{"formula": "CdZn2STe2", "sg": "I-4m2", "case": "+1.5% uniaxial strain along [001]", "xc": "DD-PBE0", "computed smallest direct gap [eV]": 1.579}
{"formula": "ZnTiO₃ (zinc metatitanate)", "sg": "Cmc2₁, No. 36", "lab value": "ZnTiO3 (R-3): formation enthalpy -309.1 kcal/mol (298 K)", "xc": "r2SCAN+D3(BJ)", "remark": "doubtful: it includes the strain energy of another functional's geometry", "energy of formation [eV/atom]": -2.6}
{"formula": "Pd1 Sb1 Sr1", "sg": "P6₃/mmc, No. 194", "xc": "PBEsol", "volume [Å³/atom]": 27}
{"formula": "orthorhombic lanthanum tantalate", "xc": "HSEsol", "computed smallest direct gap [eV]": 5.035}